Calculated properties

Li2ScTl [P4/nmm] was studied in r²SCAN, where its energy of formation equals -0.26 eV/atom. ScMgIn [P3m1] was studied in r²SCAN, where its energy of formation equals -0.34 eV/atom. Li2TlSbF6 [R3] was studied in rev-vdW-DF2, where its energy of formation equals -2.48 eV/atom. Within r²SCAN+rVV10, ScBe3As3 [P6_3/mmc] is found to have an energy of formation of -0.56 eV/atom. Within r²SCAN+rVV10, Ba3Ca2Cl9 [I-4m2] is found to have an energy of formation of -2.75 eV/atom. Co5Be4As [R-3m] was studied in r²SCAN, where its energy of formation equals -0.19 eV/atom. IBrCl2 [C2/m] was studied in r²SCAN+D4, where its energy of formation equals -0.17 eV/atom. Sr3Tb2Si3O12 [Pnma] was studied in r²SCAN, where its energy of formation equals -3.46 eV/atom. Li6Si2O7 [P-421m] was studied in r²SCAN+rVV10, where its energy of formation equals -2.59 eV/atom. Within GGA-PBE, sodium cyanate [P3_1] is found to have an energy of formation of -0.90 eV/atom. Mn2TaAs2F3 [Amm2] was studied in r²SCAN+rVV10, where its energy of formation equals -1.48 eV/atom. Si2B2O7 [P-31m] was studied in r²SCAN, where its energy of formation equals -2.56 eV/atom.